Calculated properties

Q: What does detailed balance with unit sticking on rev-vdW-DF2 give for atomic Br adsorbed on Al/Sc-terminated Al3Sc(111) (remark: this method missed its lab check on binding energies)?
A: The log10 of the desorption rate constant in s⁻¹ (200 °C) is -23.6, the log10 of the desorption rate constant in s⁻¹ (300 °C) is -17.0 and the log10 of the desorption rate constant in s⁻¹ (400 °C) is -12.5.

Q: What does detailed balance with unit sticking on rev-vdW-DF2 give for CH2CHCCH adsorbed on RhAl(110) exposing both Al and Rh atoms (remark: this method missed its lab check on binding energies)?
A: The log10 of the desorption rate constant in s⁻¹ (200 °C) is -5.8, the log10 of the desorption rate constant in s⁻¹ (300 °C) is -1.5 and the log10 of the desorption rate constant in s⁻¹ (400 °C) is 1.5.

Q: What does detailed balance with unit sticking on r2SCAN+rVV10//rev-vdW-DF2 give for RhCl(PF3)2/Rh(111) (remark: the same calculation in rev-vdW-DF2 missed its lab check on binding energies; the slab's lower magnetic state isn't used)?
A: The log10 of the desorption rate constant in s⁻¹ (200 °C) is -22.2, the log10 of the desorption rate constant in s⁻¹ (300 °C) is -15.1 and the log10 of the desorption rate constant in s⁻¹ (400 °C) is -10.2.

Q: What does detailed balance with unit sticking on optB88-vdW//rev-vdW-DF2 give for SiH4 on the Si-terminated C49-TiSi2(021) surface (a < c < b) (remark: the same calculation in rev-vdW-DF2 missed its lab check on binding energies)?
A: The log10 of the desorption rate constant in s⁻¹ (200 °C) is 13.2, the log10 of the desorption rate constant in s⁻¹ (300 °C) is 13.5 and the log10 of the desorption rate constant in s⁻¹ (400 °C) is 13.6.

Q: What does detailed balance with unit sticking on rev-vdW-DF2 give for NH3 adsorbed on TiN(100) exposing both N and Ti atoms (remark: this method missed its lab check on binding energies)?
A: The log10 of the desorption rate constant in s⁻¹ (200 °C) is 7.0, the log10 of the desorption rate constant in s⁻¹ (300 °C) is 8.4 and the log10 of the desorption rate constant in s⁻¹ (400 °C) is 9.3.

Task: estimate the detailed balance with unit sticking on r2SCAN+rVV10//rev-vdW-DF2 result for SiCl4/Ru(0001) (remark: the same calculation in rev-vdW-DF2 missed its lab check on binding energies).
Answer: log10 of the desorption rate constant in s⁻¹ (200 °C) 7.4, log10 of the desorption rate constant in s⁻¹ (300 °C) 8.7 and log10 of the desorption rate constant in s⁻¹ (400 °C) 9.7

Q: What does detailed balance with unit sticking on rev-vdW-DF2 give for CH3NCH2 adsorbed on the Si-terminated Mo3Si(110) surface (remark: this method missed its lab check on binding energies)?
A: The log10 of the desorption rate constant in s⁻¹ (200 °C) is 1.1, the log10 of the desorption rate constant in s⁻¹ (300 °C) is 4.0 and the log10 of the desorption rate constant in s⁻¹ (400 °C) is 6.1.

Q: What does detailed balance with unit sticking on RPBE//rev-vdW-DF2 give for HCN adsorbed on the Si-terminated CoSi2(111) surface (remark: the same calculation in rev-vdW-DF2 missed its lab check on binding energies)?
A: The log10 of the desorption rate constant in s⁻¹ (200 °C) is 10.2, the log10 of the desorption rate constant in s⁻¹ (300 °C) is 11.4 and the log10 of the desorption rate constant in s⁻¹ (400 °C) is 12.2.

Q: What does detailed balance with unit sticking on rev-vdW-DF2 give for Al(iPr-amd)Cl2 adsorbed on Al-terminated θ-CuAl2(001) (iPr-amd: N,N'-diisopropylacetamidinate) (remark: this method missed its lab check on binding energies)?
A: The log10 of the desorption rate constant in s⁻¹ (200 °C) is 8.4, the log10 of the desorption rate constant in s⁻¹ (300 °C) is 10.7 and the log10 of the desorption rate constant in s⁻¹ (400 °C) is 12.3.

Q: What does detailed balance with unit sticking on rev-vdW-DF2 give for SiClI3 on the Ru/Si-terminated CsCl-type RuSi(110) surface (remark: this method missed its lab check on binding energies; some starts fell apart, so it may be short-lived)?
A: The log10 of the desorption rate constant in s⁻¹ (200 °C) is 4.8, the log10 of the desorption rate constant in s⁻¹ (300 °C) is 6.9 and the log10 of the desorption rate constant in s⁻¹ (400 °C) is 8.3.

Task: estimate the detailed balance with unit sticking on optB88-vdW//rev-vdW-DF2 result for SiCl4/Mo(321) (remark: the same calculation in rev-vdW-DF2 missed its lab check on binding energies; some starts fell apart, so it may be short-lived).
Answer: log10 of the desorption rate constant in s⁻¹ (200 °C) 7.1, log10 of the desorption rate constant in s⁻¹ (300 °C) 8.4 and log10 of the desorption rate constant in s⁻¹ (400 °C) 9.4

Q: What does detailed balance with unit sticking on optB88-vdW//rev-vdW-DF2 give for atomic Cl adsorbed on Al/Co-terminated CoAl(110) (remark: the same calculation in rev-vdW-DF2 missed its lab check on binding energies)?
A: The log10 of the desorption rate constant in s⁻¹ (200 °C) is -25.0, the log10 of the desorption rate constant in s⁻¹ (300 °C) is -18.1 and the log10 of the desorption rate constant in s⁻¹ (400 °C) is -13.3.